First-principles data

Mn3LaGe2(10-10) (#194), 3.5 Å thick film
functional: HSE06
electron work function: 3.9 eV

GaSb, (100) film, about 14 Å thick, with As for the outermost Sb
functional: vdW-DF-C09
remark: doubtful
electron work function: 4.4 eV

Rh2Pt3 (I4/mmm), (110) surface, 5.8 Å film
functional: BEEF-vdW
electron work function: 5.6 eV

pyrite-type GeN2(110), 5.0 Å thick film
functional: r2SCAN
electron work function: 5.2 eV

Al3Ru2(101) (#139), 6.0 Å thick film
functional: mTASK
electron work function: 3.2 eV

Rh2Ge(100) (#62), 5.4 Å thick film
functional: HISS
electron work function: 4.9 eV

ZrPtCuAl (F-43m), (110) surface, 4.5 Å film
functional: PBEsol
remark: doubtful
electron work function: 4.1 eV

VMo4GeSi2 (I4/mcm), (101) surface, 8.6 Å film
functional: HSEsol
electron work function: 4.4 eV

Hf3ZrC4 (P4/mmm), (110) surface, 6.9 Å film
functional: HISS
electron work function: 3.9 eV

CuY3O(100) (#63), 7.1 Å thick film
functional: PBEsol
electron work function: 2.9 eV

Cu4Ag2Ni(11-20) (#160), 4.0 Å thick film
functional: r2SCAN
electron work function: 4.3 eV

MnSnSe4 (C2/m), sheet, 2 layers
functional: r2SCAN
remark: doubtful
electron work function: 5.9 eV

AuVNb2(110) (#123), 11.4 Å thick film
functional: PBEsol
electron work function: 4.5 eV

LaNiAu2 (Cmcm), (010) surface, 14.6 Å film
functional: r2SCAN
electron work function: 2.6 eV

CuRu3Ta2Ti2(11-20) (#160), 4.4 Å thick film
functional: PBEsol
electron work function: 4.4 eV

YRh2As2 (P4/nmm), (100) surface, 6.2 Å film
functional: r2SCAN
electron work function: 4.2 eV

BiZr2Sc(110) (#63), 8.3 Å thick film
functional: SG4
electron work function: 3.4 eV

Ca3CuN2O (P4/mmm), (110) surface, 12.3 Å film
functional: r²SCAN+rVV10
electron work function: 3.4 eV

ScZnSn (Pnma), (010) surface, 4.3 Å film
functional: r²SCAN+SOC
electron work function: 4.3 eV

Au2SrGe2(110) (#129), 8.9 Å thick film
functional: PBEsol
electron work function: 4.0 eV

InCu2Mn(110) (#225), 8.6 Å thick film
functional: AM05
electron work function: 4.2 eV

GaPtBa(100) (#129), 11.6 Å thick film
functional: HSE06
electron work function: 2.7 eV

Zn6Nb2Ti(10-10) (#191), 6.3 Å thick film
functional: TM
electron work function: 4.9 eV

BaRhPt2Ga4 (R-3m), (10-10) surface, 6.1 Å film
functional: HISS
electron work function: 3.8 eV

Ta4PtNi (P4/mcc), (101) surface, 7.8 Å film
functional: PBEsol
electron work function: 4.4 eV

SnPdSe3, ultrathin sheet
functional: TM
electron work function: 5.1 eV

LaBaTe2(11-20) (#166), 9.3 Å thick film
functional: r2SCAN
electron work function: 2.5 eV

CuMgCa(100) (#129), 16.9 Å thick film
functional: r²SCAN+D3(BJ)
electron work function: 3.1 eV

Pt3CaSi(100) (#107), 8.0 Å thick film
functional: HSE06
electron work function: 4.0 eV

InRu4Sc5(101) (#123), 9.4 Å thick film
functional: r2SCAN
electron work function: 3.6 eV

Ga3Pt2Mg4(001) (#12), 10.9 Å thick film
functional: r2SCAN
electron work function: 3.7 eV

CuAg6Au5(001) (#71), 18.1 Å thick film
functional: r2SCAN
electron work function: 4.6 eV